DFT results

Cs2LiInCl6 [R-3m]
functional: r²SCAN and r²SCAN+rVV10
maximum polar LO phonon wavenumber: 314 cm⁻¹

Co2ScSnO6 [R3]
functional: r²SCAN+U and HSE06
maximum polar LO phonon wavenumber: 702 cm⁻¹

Er3NiGaS7 [P63]
functional: r²SCAN and HSE06
maximum polar LO phonon wavenumber: 409 cm⁻¹

YPSe2S2 [P-1]
functional: r²SCAN and r²SCAN+rVV10
maximum polar LO phonon wavenumber: 547 cm⁻¹

sodium tetrabromogallate [Pnma]
functional: r²SCAN and r²SCAN+rVV10
maximum polar LO phonon wavenumber: 304 cm⁻¹

AuP2O6 [C2/c]
functional: r²SCAN and HSE06
maximum polar LO phonon wavenumber: 1310 cm⁻¹

magnesium hexafluoroarsenate [P-1]
functional: r²SCAN and r²SCAN+rVV10
maximum polar LO phonon wavenumber: 794 cm⁻¹

tricobalt tellurate [R3]
functional: r²SCAN+U and HSE06
maximum polar LO phonon wavenumber: 703 cm⁻¹

Ta2Co2GaSb [I-42d]
functional: r²SCAN
maximum polar LO phonon wavenumber: 331 cm⁻¹

YAgW2O8 [C2/m]
functional: r²SCAN
maximum polar LO phonon wavenumber: 961 cm⁻¹

CaNi2O4 [P2/c]
functional: r²SCAN+U and HSE06
maximum polar LO phonon wavenumber: 686 cm⁻¹

thorium selenite [P21/c]
functional: r²SCAN
maximum polar LO phonon wavenumber: 877 cm⁻¹

HfTiS4 [P2/m]
functional: r²SCAN and r²SCAN+rVV10
maximum polar LO phonon wavenumber: 364 cm⁻¹

Ba2TaMoO6 [Fm-3m]
functional: r²SCAN+U and HSE06
maximum polar LO phonon wavenumber: 700 cm⁻¹

MnRh2Se4 [Fd-3m]
functional: r²SCAN and HSE06
maximum polar LO phonon wavenumber: 258 cm⁻¹

manganese orthogermanate [Pnma]
functional: r²SCAN+U and HSE06
maximum polar LO phonon wavenumber: 818 cm⁻¹

Ba3GaO4F [I4/mcm]
functional: r²SCAN
maximum polar LO phonon wavenumber: 645 cm⁻¹

AgBiTeSe [P63mc]
functional: r²SCAN and r²SCAN+rVV10
maximum polar LO phonon wavenumber: 189 cm⁻¹

Cd3BeTe4 [I-42m]
functional: r²SCAN and r²SCAN+rVV10
maximum polar LO phonon wavenumber: 429 cm⁻¹

barium ruthenate [P3m1]
functional: r²SCAN and PBEsol+U
maximum polar LO phonon wavenumber: 669 cm⁻¹

Ba2Fe2Ti4O13 [C2/m]
functional: r²SCAN+U and HSE06
maximum polar LO phonon wavenumber: 886 cm⁻¹

BaCa6O(PO4)4 [R-3m]
functional: r²SCAN
maximum polar LO phonon wavenumber: 1137 cm⁻¹

MnBO3 [C2/c]
functional: r²SCAN+U and HSE06
maximum polar LO phonon wavenumber: 1378 cm⁻¹

Sr2SnSe3F2 [Pnma]
functional: r²SCAN
maximum polar LO phonon wavenumber: 341 cm⁻¹

Mg5TeSe4 [I-4m2]
functional: r²SCAN and r²SCAN+rVV10
maximum polar LO phonon wavenumber: 334 cm⁻¹

LaYGa2O6 [Pmc21]
functional: r²SCAN
maximum polar LO phonon wavenumber: 680 cm⁻¹

LuCuS2 [Pnma]
functional: r²SCAN
maximum polar LO phonon wavenumber: 372 cm⁻¹

La6MgGe2Se14 [P3]
functional: r²SCAN and r²SCAN+rVV10
maximum polar LO phonon wavenumber: 310 cm⁻¹

MgGe(PO4)2 [C2/m]
functional: r²SCAN
maximum polar LO phonon wavenumber: 1286 cm⁻¹

LaAg(CO3)2 [C2/c]
functional: r²SCAN
maximum polar LO phonon wavenumber: 1596 cm⁻¹

AlGeP [P3m1]
functional: r²SCAN
maximum polar LO phonon wavenumber: 473 cm⁻¹

TaON [C2/m]
functional: r²SCAN
maximum polar LO phonon wavenumber: 1038 cm⁻¹